Formula	Space group	Functional	Remark	ΔE_mix vs. Fm-3m PtSn2 and Fm-3m IrSn2 [meV/atom]
cubic Ir3PtSn8 intermetallic	Pm-3m	WC	doubtful: it includes the strain energy of another functional's geometry	-18.67